PBEsol ΔSCF on r2SCAN+rVV10 geometries predicts that a surface Ti atom (bonded to 5 O, and to O of the adsorbate; 1.6 Å below the adsorbate-free surface's top heavy atom) beside intact adsorbed MeCHO on hydroxylated anatase TiO2(001) surface (4.7 terminal OH/nm²) (surface coverage 0.78 nm⁻²) (remark: the real surface's full reconstruction is left out; at best metastable, as a reacted form is lower; less sure for a transition metal in a compound) has a Ti 2p3/2 binding energy shift relative to the substrate peak of -0.03 eV. PBEsol ΔSCF on r2SCAN+rVV10 geometries predicts that a surface Ti atom (bonded to 5 N, and to In of the adsorbate; 0.1 Å below the adsorbate-free surface's top heavy atom; one of 2 alike) beside the adsorbed product of the step InMe2* → InMe* + Me* (earlier: InMe3 dissociates at its bond to Me) on clean TiN(100) surface (surface coverage 0.86 nm⁻²) (remark: its lab check passed, but had no case like this; the program warned about the relaxation's electronic state; the product may have lower forms) has a Ti 2p3/2 binding energy shift relative to the substrate peak of -0.06 eV.